Simulation summary

free-standing (100) slab of antipolar orthorhombic (Pbca) ZrO2 with 6 cation layers, indexing cell 10.1 Å × 5.3 Å × 5.1 Å, H2O uptake of 4 per 27 Å² per side
functional: HSE06 on r2SCAN+rVV10 geometries
remark: not checked against measurements; the bare film is only metastable; some molecules are loosely bound and turn easily; sensitive to the arrangement of H
change in ionisation energy from the bare film (from the bulk band edge, mean of both faces): 0.25 eV

polar o-phase (Pca21) Hf0.5Zr0.5O2 (011) film with 8 layers of metal ions and vacuum on both sides, polar axis [001], Hf planes alternating with Zr planes, adsorbed F⁻ (positive face) and H⁺ (negative face), each at a coverage of 1 per 37 Å²
functional: HSE06 on r2SCAN+rVV10 geometries
remark: not checked against measurements; the bare film is only metastable; sensitive to the arrangement of H
change in ionisation energy from the bare film (from the bulk band edge, mean of both faces): 1.19 eV

a free-standing (011) film of 8 cation layers cut from polar orthorhombic (Pca21) HfO2, polar axis c, with 3 × (O replaced by 2 F) on each face per 37 Å² cell
functional: one-shot HSE06 on r2SCAN+rVV10 orbitals and geometries
remark: not checked against measurements; the bare film is only metastable
change in ionisation energy from the bare film (from the bulk band edge, mean of both faces): 2.98 eV